transition-state theory on r²SCAN+rVV10 gives Hf(NO3)4 adsorbed on a full inhibitor layer of butanethiol (bound by BuSH + OH* → C4H9S* + H2O; 3.3 per nm²), less one molecule per cell, on amorphous HfO2 with 6.7 OH per 100 Å² of surface (1.19 nm² cell, gas at 10 Pa) (remark: not checked against measurements; one patch of a glass that a learned potential made; with estimated vibrations) a log10 of the equilibrium site occupancy (fraction of sites) by the intact molecule at 250 °C, neglecting reactions of -0.1.